Within r2SCAN+U shifted to the HSE06 gap, Na₃Co₂MnO₆ [C2/m] is found to have an E_onset (direct absorption, α = 1/μm) of 2.91 eV, a computed energy difference ΔE (absorption onset minus band gap) of 0.11 eV, an E_onset (direct absorption, α = 10/μm) of 4.36 eV, a coefficient of direct absorption for 589 nm light of 0.00 per μm and a theoretical maximum power conversion efficiency of a 0.5 μm thick solar cell from direct absorption of 4.3 %. Be(BH₄)₂ [C2/c] was studied in r2SCAN+rVV10 shifted to the HSE06 gap, where its E_onset (direct absorption, α = 1/μm) equals 7.98 eV, its computed energy difference ΔE (absorption onset minus band gap) equals 0.24 eV, its E_onset (direct absorption, α = 10/μm) equals 8.11 eV, its coefficient of direct absorption for 589 nm light equals 0.00 per μm and its theoretical maximum power conversion efficiency of a 0.5 μm thick solar cell from direct absorption equals 0.0 %. Cs₂Mo₃O₁₀ [C2/c] was studied in r2SCAN shifted to the HSE06 gap, where its E_onset (direct absorption, α = 1/μm) equals 5.01 eV, its computed energy difference ΔE (absorption onset minus band gap) equals 0.08 eV, its E_onset (direct absorption, α = 10/μm) equals 5.14 eV, its coefficient of direct absorption for 589 nm light equals 0.00 per μm and its theoretical maximum power conversion efficiency of a 0.5 μm thick solar cell from direct absorption equals 0.0 %. K₃LiPb₂O₆ [C2/m] was studied in r2SCAN shifted to the HSE06 gap, where its E_onset (direct absorption, α = 1/μm) equals 3.14 eV, its computed energy difference ΔE (absorption onset minus band gap) equals 0.31 eV, its E_onset (direct absorption, α = 10/μm) equals 3.57 eV, its coefficient of direct absorption for 589 nm light equals 0.00 per μm and its theoretical maximum power conversion efficiency of a 0.5 μm thick solar cell from direct absorption equals 3.3 %. Within r2SCAN shifted to the HSE06 gap + SOC, Bi₆MgO₈(SO₄)₂ [C2] is found to have an E_onset (direct absorption, α = 1/μm) of 4.03 eV, a computed energy difference ΔE (absorption onset minus band gap) of 0.05 eV, an E_onset (direct absorption, α = 10/μm) of 4.60 eV, a coefficient of direct absorption for 589 nm light of 0.00 per μm and a theoretical maximum power conversion efficiency of a 0.5 μm thick solar cell from direct absorption of 0.0 %. calcium metaniobate (CaNb₂O₆) [C2/m] was studied in r2SCAN shifted to the HSE06 gap, where its E_onset (direct absorption, α = 1/μm) equals 5.64 eV, its computed energy difference ΔE (absorption onset minus band gap) equals 0.36 eV, its E_onset (direct absorption, α = 10/μm) equals 5.91 eV, its coefficient of direct absorption for 589 nm light equals 0.00 per μm and its theoretical maximum power conversion efficiency of a 0.5 μm thick solar cell from direct absorption equals 0.0 %. K₂PbZr₃O₈ [R3m] was studied in r2SCAN shifted to the HSE06 gap, where its E_onset (direct absorption, α = 1/μm) equals 5.11 eV, its computed energy difference ΔE (absorption onset minus band gap) equals 0.33 eV, its E_onset (direct absorption, α = 10/μm) equals 5.24 eV, its coefficient of direct absorption for 589 nm light equals 0.00 per μm and its theoretical maximum power conversion efficiency of a 0.5 μm thick solar cell from direct absorption equals 0.0 %. Li3RuH7 [P42/mnm] was studied in r2SCAN shifted to the HSE06 gap, where its E_onset (direct absorption, α = 1/μm) equals 4.74 eV, its computed energy difference ΔE (absorption onset minus band gap) equals 0.91 eV, its E_onset (direct absorption, α = 10/μm) equals 5.39 eV, its coefficient of direct absorption for 589 nm light equals 0.00 per μm and its theoretical maximum power conversion efficiency of a 0.5 μm thick solar cell from direct absorption equals 0.0 %. Within r2SCAN shifted to the HSE06 gap, Cs3NaW2O8 [P-3m1] is found to have an E_onset (direct absorption, α = 1/μm) of 6.66 eV, a computed energy difference ΔE (absorption onset minus band gap) of 0.08 eV, an E_onset (direct absorption, α = 10/μm) of 6.71 eV, a coefficient of direct absorption for 589 nm light of 0.00 per μm and a theoretical maximum power conversion efficiency of a 0.5 μm thick solar cell from direct absorption of 0.0 %. K₃LaCe₂Se₆ [C2/m] was studied in r2SCAN+rVV10 shifted to the HSE06 gap, where its E_onset (direct absorption, α = 1/μm) equals 3.21 eV, its computed energy difference ΔE (absorption onset minus band gap) equals 0.20 eV, its E_onset (direct absorption, α = 10/μm) equals 5.09 eV, its coefficient of direct absorption for 589 nm light equals 0.00 per μm and its theoretical maximum power conversion efficiency of a 0.5 μm thick solar cell from direct absorption equals 1.6 %. InTaCl₆ [R3̄m] was studied in r2SCAN+rVV10 shifted to the HSE06 gap, where its E_onset (direct absorption, α = 1/μm) equals 3.12 eV, its computed energy difference ΔE (absorption onset minus band gap) equals 0.02 eV, its E_onset (direct absorption, α = 10/μm) equals 3.33 eV, its coefficient of direct absorption for 589 nm light equals 0.00 per μm and its theoretical maximum power conversion efficiency of a 0.5 μm thick solar cell from direct absorption equals 3.3 %. Within r2SCAN+U+rVV10 shifted to the HSE06 gap, Na₂SrMnCl₆ [R3] is found to have an E_onset (direct absorption, α = 1/μm) of 6.54 eV, a computed energy difference ΔE (absorption onset minus band gap) of 0.84 eV, an E_onset (direct absorption, α = 10/μm) of 6.67 eV, a coefficient of direct absorption for 589 nm light of 0.00 per μm and a theoretical maximum power conversion efficiency of a 0.5 μm thick solar cell from direct absorption of 0.0 %.